[r2SCAN+D3(BJ)] NbSe₂I₂ (space group C2/m, #12), atomically thin sheet, 1L: IP = 5.5 eV
[MS1] Sb₂SeTe₂ (space group P1̄, #2), atomically thin sheet, 1L: IP = 5.1 eV
[DFT-r2SCAN] ordered Mg₀.₂Cd₀.₈S(1 0 0) (space group I4̄m2, #119), 4.1 Å thick: IP = 6.3 eV
[PBEsol+D3(BJ)] RbAu2PSe4 (space group I222), (010) surface, 12.0 Å film: IP = 5.2 eV
[DFT-HSE06] ZnSnO₂(0 0 1) (space group P1̄, #2), 22.2 Å thick: IP = 5.8 eV
[HSE03] Sr2SeBr2, S substituting for Br in a sheet, 1 in 14 (remark: doubtful): IP = 7.2 eV
[DFT-HSE06] Ga₂STe₂(1 0 0) (space group Imm2, #44), 8.2 Å thick: IP = 6.0 eV
[HSE12] ordered Ge₀.₂₅Si₀.₇₅(0 0 1) (space group Pmmn, #59), 5.5 Å layer with hydrogen surface passivation: IP = 5.9 eV
[DFT-HSE06] AlBaGeF(1 0 1) (space group P4/nmm, #129), 11.6 Å thick: IP = 2.2 eV
[DFT-HSE06] ullmannite-type BiIrSe(0 0 1), 12.6 Å thick: IP = 4.9 eV
[DFT-HSE06] IrScO₄(0 0 1) (space group P2₁/c, #14), 3.5 Å thick: IP = 7.1 eV
[GAM] CsRbCaCl4 (space group I4mm), (100) surface, 10.6 Å film: IP = 6.1 eV
[r2SCAN+D3(BJ)] Pd₂GeO₆ (space group C2/m, #12), atomically thin sheet, 3-layer: IP = 8.2 eV
[DFT-r2SCAN] MoBiO4 (space group Pnc2), (010) surface, 8.1 Å film: IP = 4.6 eV
[DFT-PBEsol] InCuTe₂(1 0 0) (space group Pmn2₁, #31), 6.6 Å thick: IP = 4.8 eV
[DFT-PBEsol] Zn₂SnMgO₄(0 1 0) (space group Cm, #8), 5.0 Å thick: IP = 4.8 eV
[HSEsol] Mn₂GeI₆ (space group P3̄1m, #162), atomically thin sheet, 1L (remark: not the ground state): IP = 6.4 eV
[rVV10] AsSeCl (space group P6₃mc, #186), atomically thin sheet, 2-layer (remark: doubtful): IP = 7.1 eV
[DFT-HSE06] Pb2RuBiO6, (001) film, about 8 Å thick (on the ordered crystal's own axes) (remark: not the ground state): IP = 5.1 eV
[HISS] ScIn3GaN5 (space group R3m), (11-20) surface, 6.9 Å film: IP = 5.8 eV
[HSE06+D3] ordered ZrS₁.₇₅Se₀.₂₅ (space group Cm, #8), atomically thin sheet, 3-layer (remark: doubtful): IP = 6.9 eV
[DFT-PBEsol] ordered Mg₀.₅Zn₀.₅O(1 0 0) (space group Pna2₁, #33), 8.5 Å thick: IP = 5.6 eV
[DFT-PBEsol] Al₂Si₂O₇, (010)-oriented film, about 12 Å thick, orientation given in the ordered crystal's axes, with scandium in place of the outermost aluminum: IP = 5.6 eV
[DFT-HSE06] AgNa₄I₅(112̄0) (space group R3̄m, #166), 8.9 Å thick: IP = 6.1 eV